According to r2SCAN, CaPtAuAl$_{2}$ in P4/nmm has a Re ε$_{r}$ at 633 nm wavelength of -15 and an imaginary part of the relative permittivity at 633 nm of 13.